Crystal  Symmetry  System  Functional  Remark  Result
Sc8Al3InSe4  R-3m  -  SevenNet-l3i5 (machine-learned potential)  -  elastic tensor component C44 50.51 GPa; ω_max(Γ) of the simulation cell 285.4 cm^-1; Poisson's ratio νH in the Hill approximation 0.322; aggregate compressional wave velocity VP 5.261 km s⁻¹; vt (polycrystal) 2.694 km s⁻¹; Debye characteristic temperature from elastic data 322.6 K
tetragonal ZnHgCd2S4  I-4  neutral point defect S_i, vs. pure elements, 32 atoms/cell  PET-OMat-S (machine-learned potential)  -  energy of formation 1.54 eV
orthorhombic Ag2PO4  Fddd  -  HSEsol  -  electronic density of states near the Fermi level (within about 0.4 eV) 0.244 states/eV per atom
monoclinic ReSrO3  C2/m  point defect Sb_Re, substitution level 1/6  r²SCAN+D3(BJ)-ATM  -  substitution energy E_sub 2.18 eV
trigonal Sn2S3Se  P3m1  -  r²SCAN+D3(BJ)  -  cell parameter a 3.700 Å; c-axis lattice parameter 12.06 Å
La6Ir2CoAu  R3  Ru substituting for Ir (next to 1 Au and 6 La), 1 in 6  GGA-PBEsol  -  substitution energy E_sub 1.04 eV
monoclinic ScSbO4  P21/c  -  HISS  -  calculated bandgap 5.19 eV
tetragonal tantalum arsenide  I41md  point defect Bi_As, substitution level 1/18  HSE06  -  substitution energy E_sub 3.14 eV
CmAs  -  (001) thin film, ~12 Å thick, outermost Cm replaced by Er  PBEsol+U  -  vacuum work function 4.14 eV
orthorhombic TiWNb2O8(010) slab  Cmmm  thickness t = 10.3 Å  GGA-PBEsol  -  electronic density of states near the Fermi level (within about 0.2 eV) 0.522 states/eV per atom
cubic MnCrV2  Fm-3m  -  GGA-PBEsol  -  electronic density of states near the Fermi level (within about 0.2 eV) 0.624 states/eV per atom; Fermi velocity averaged over the Fermi surface 4.551 10⁵ m/s
monoclinic MoW2NbSe8  Cm  neutral point defect v_Se (site 7 of 8), vs. pure elements, 24 atoms/cell  HSE06+D3(BJ)  doubtful: it includes the strain energy of another functional's geometry  energy of formation 3.15 eV